## Ti3VCN3 [R3m], P substituting for N (site 2 of 3), 1 in 12
HSE06 results
remark: doubtful: it includes the strain energy of another functional's geometry
substitution energy: 2.85 eV

## In4Al3P7 [R3m], neutral vacancy on the Al sublattice (V_Al) (site 2 of 3), 42-atom cell
LDA results
remark: doubtful: a label or description may not fit the structure that was computed
net spin magnetic moment per cell: 0.000 μ_B
maximum site-projected spin moment: 0.000 μ_B

## TlIn3Sc4O8 [Pm]
SevenNet-l3i5+D3(BJ) (machine-learned potential) results
cell volume per atom: 17.3 A^3/atom

## LiO2Cl [P42/ncm], sheet, 3 layers
PBEsol+D3(BJ) results
calculated smallest valence-to-conduction band gap at the same k-point: 2.866 eV

## PtAu [P4/nmm], (001)-oriented surface, 8.1 Å film
WC results
work function: 5.15 eV

## MgCdTe2 [C2/m], neutral vacancy on the Te sublattice (V_Te) (next to 4 Cd and 2 Mg), 48-atom cell, from the pure elements
r²SCAN results
formation energy E_f: 1.30 eV

## InSbO3 [R-3], sheet, 3 layers
rev-vdW-DF2 results
ionization potential (IP): 5.60 eV

## PdNi4Cu3 [P2/c], Ag substituting for Pd, 1 in 4
r2SCAN+rVV10 results
density of states within about 0.4 eV of the Fermi energy: 0.879 states/eV per atom
net spin magnetic moment per cell: 10.58 μ_B
maximum site-projected spin moment: 0.727 μ_B

## BaTaRhO6 [P312], (11-20) surface, 5.3 Å film
r²SCAN results
electron affinity χ: 5.34 eV

## Ti3AsSe3 [P63/m]
WC results
density of states within about 0.4 eV of the Fermi energy: 0.692 states/eV per atom

## Hf2TiRh2NiAl3 [Amm2], In-on-Al substitution (In_Al) (10-fold site), 1 in 9
HSE06 results
density of states within about 0.4 eV of the Fermi energy: 0.281 states/eV per atom

## ScGa2F9 [P-3m1]
HSE06 results
remark: doubtful: it includes the strain energy of another functional's geometry
ScF3–GaF3 mixing energy (Pm-3m endmembers as reference): -6.738 meV per atom

## SrRuGe3 [I4mm], (100)-oriented surface, 11.1 Å film
vdW-DF-cx results
remark: doubtful: it includes the strain energy of another functional's geometry
surface energy γ: 1.14 J m⁻²

## RuSnPb [Ima2]
LDA+SOC results
calculated bandgap energy: 0.00 eV

## LaSc2Al3 [P4/mmm], (110) surface, 12.2 Å film
r2SCAN+SOC results
work function: 3.43 eV

## SnSi7 [I-42m], Sb-on-Sn substitution (Sb_Sn), 1 in 4
WC results
remark: doubtful: it includes the strain energy of another functional's geometry
substitution energy: 0.43 eV